DFT results

beta-Si₃N₄(0001) (P6₃/m), 5.8 Å thick by PBE0@PBE => electron affinity (EA) 2.99 eV [measured: Si3N4 (amorphous): electron affinity = 2.1 eV]
ThOSe(100) (P4/nmm), 4.0 Å thick by DFT (LDA) => electron affinity (EA) 3.58 eV
MnP-type NiSi (Pnma), (100) surface, 5.1 Å film by r²SCAN+rVV10 (remark: doubtful: it includes the strain energy of another functional's geometry) => surface energy 2.55 J m-2
NbW2SiGe5 (Cm) by DFT-PBEsol => shortest interatomic contact 2.636 Å
Al₅As₂PSb₂ (C2) by MACE-MPA-0 (machine-learned potential) => heat of formation -0.36 eV per atom
CaCrF4 (I4/mcm), O substituting for F, 1 in 16 by DFT (r2SCAN) => substitution energy E_sub 1.29 eV
cadmium zinc oxide (CdZn₂O₃) (Imm2), Zn-site Cu, 1 in every 10 substituted by DFT-PBEsol => substitution energy E_sub 2.56 eV
GeSi₅N₈ (I-4), Si-site In (site 2 of 2), 1 in every 10 substituted by RPBE => cell spin magnetic moment 0.998 μ_B, largest atomic spin magnetic moment 0.083 μ_B
MoTe2, sheet by DFT (LDA) => DOS near EF (about ±0.4 eV) 0.317 states/eV per atom
Hf₂GeSiTe₂ (P-4m2), Hf-site Sn, 1 in every 8 substituted by DFT-PBEsol => a 3.695 Å, unit cell dimension c 9.789 Å, average distance from the impurity site to the 8 nearest atoms 2.970 Å, relative change in mean atomic volume 6.438 %
ScInN2 (P4/mmm) by hybrid DFT (HSE06) => theoretical bandgap energy 1.43 eV
tantalum niobium carbide (TaNbC₂) (P4/mmm), (110) surface plane, 4.4 Å thick by rev-vdW-DF2 => WF 3.75 eV